Simulation summary

charge-neutral OV in 3C-SiC with germanium in the cap position and carbon in the back position at an applied strain of (−0.1, −1.5, +2)% by VASP (PBE) => D 2185 MHz, transverse anisotropy parameter E 390 MHz, isotropic hyperfine coupling of ¹³C at C1 43.3 MHz, anisotropic hyperfine constant b of ¹³C at C1 28.6 MHz
SV⁰ in 3C-SiC with cap C and side Ge and back Sn at (−0.5, −1, +2)% strain by VASP (PBE) => D 1773 MHz, transverse anisotropy parameter E 299 MHz, isotropic hyperfine coupling of ¹³C at C1 64.6 MHz, anisotropic hyperfine constant b of ¹³C at C1 14.0 MHz